Calculations on Ni substituting for Rh in Ca2Rh3Pt (R-3m) (1 in 12) with r2SCAN yield a substitution energy E_sub of 0.23 eV.
With HSE06, we obtain for the point defect Pb_Sb in BiSbSc2Ti2 (I4mm) (1 in 5) an electronic density of states near the Fermi level (within about 0.4 eV) of 0.856 states/eV per atom.
Calculations on the point defect Cd_Zr in ZrSi2 (zirconium disilicide) (C2/c) (1 in 10) with r2SCAN+rVV10 yield an electronic density of states near the Fermi level (within about 0.4 eV) of 0.217 states/eV per atom.
With Stillinger-Weber (force field), we obtain for Cd4HgS4Te (Imm2) a lowest zone-centre optic mode frequency (negative when imaginary) of 50.36 cm⁻¹.
With r2SCAN+SOC, we obtain for a (11-20)-oriented LiNaTe2Zn surface (P3m1) (11.0 Å film) an ionization potential of 4.96 eV.
Calculations on the (001) surface of IrSbP (P21/c) (8.6 Å film) with r2SCAN yield a surface formation energy of 1.35 J/m^2.
Calculations on Ga substituting for Sb (8-fold site) in La3TiSb5 (P63/mcm) (1 in 20) with r2SCAN yield a length of lattice vector a of 9.564 Å, a unit-cell edge length c of 6.335 Å, an avg. dopant–NN distance (8 neighbors) of 3.321 Å and a volumetric strain based on volume per atom of -0.813 %.
With PBEsol, we obtain for the point defect As_Al in A15 AlV3 (25% As) an electronic density of states near the Fermi level (within about 0.4 eV) of 1.357 states/eV per atom, a net spin magnetic moment per cell of 0.000 Bohr magnetons and a largest single-site spin moment (m_max) of 0.000 Bohr magnetons.